Calculated properties

At the DFT-r2SCAN level, CsRb3Zn2H8 (P-3m1) shows an energy above hull (E_hull) of 52 meV/atom, a cohesive energy of 2.03 eV per atom and a density of 2.92 g cm⁻³.
According to DFT-r2SCAN, SrMgIn11 (C2/m) has a R(450 nm) of 85 %, a R(550 nm) of 84 %, a R(633 nm) of 83 % and a R(650 nm) of 83 %.
According to r2SCAN+rVV10, C9H16O5S (P21) has a volume of 8.2 Å³/atom.
According to r2SCAN+U, Tl2VF6 (Immm) has an energy above hull (E_hull) of 15 meV/atom, a density of 6.15 g cm⁻³ and a formation energy with SOC of -2.577 eV per atom.
At the DFT-r2SCAN level, YSc2P3 (Immm) shows an interband part of Im ε(ω) at a photon energy of 0.5 eV of 1.6, an interband part of Im ε(ω) at a photon energy of 0.75 eV of 0.44, an interband part of Im ε(ω) at a photon energy of 1 eV of 5.2, an interband part of Im ε(ω) at a photon energy of 1.25 eV of 15, an interband part of Im ε(ω) at a photon energy of 1.5 eV of 15 and an interband part of Im ε(ω) at a photon energy of 2 eV of 12.
At the r2SCAN shifted to the HSE06 gap level, ZrTi2Pd4Sb4 (I-42m) shows a long-wavelength limit of the optical refractive index n_∞ of 4.19, an optical permittivity ε_opt of 17.5, a real part of the complex refractive index at 589 nm of 5.34, a double refraction at long wavelengths of 0.001, a birefringence at 589 nm of 0.804 and a direct-transition absorption onset at α = 1 × 10⁴ cm⁻¹ of 1.54 eV.
According to r2SCAN shifted to the HSE06 gap, LuB6O9(OH)3 (R3c) has a long-wavelength limit of the optical refractive index n_∞ of 1.60, an optical permittivity ε_opt of 2.55, a real part of the complex refractive index at 589 nm of 1.61, a double refraction at long wavelengths of 0.028, a birefringence at 589 nm of 0.029 and a ν_d of 87.
According to DFT-r2SCAN, Ti2Mo3Si4 (Pnma) has an average QTAIM charge of Ti of 1.36 e, an average QTAIM charge of Mo of 0.11 e and an average QTAIM charge of Si of -0.77 e.
At the DFT-r2SCAN level, BaNi10P6 (Cmce) shows a 5d-projected local density of states at the Fermi level per eV per barium atom of 0.31, a 3d-projected local density of states at the Fermi level per eV per nickel atom of 0.51 and a 3p-projected local density of states at the Fermi level per eV per phosphorus atom of 0.42.
According to DFT-r2SCAN, RbCoMnSe3 (P21/m) has a calculated electronic band gap of 0.00 eV.
According to DFT-r2SCAN, CoIr3 (Pm-3m) has an unscreened intraband plasma energy of 5.56 eV, a plasmonic FOM (−Re ε/Im ε) at 633 nm of 0.71, an α_s (opaque sample) of 22 %, a fraction of daylight transmitted by a 10-nm-thick film of 10 % and an average interband ε₂ between 800 and 2500 nm of 107.
According to DFT-r2SCAN, La2MnPt3Si4 (P-4m2) has a 5d-projected electron count per La site in the occupied bands of 2.3, an occupied La 5d band center relative to the Fermi level of -2.88 eV, a 4f-projected electron count per La site in the occupied bands of 0.2, an occupied La 4f band center relative to the Fermi level of -2.09 eV, a 3d-projected electron count per Mn site in the occupied bands of 5.5 and an occupied Mn 3d band center relative to the Fermi level of -3.07 eV.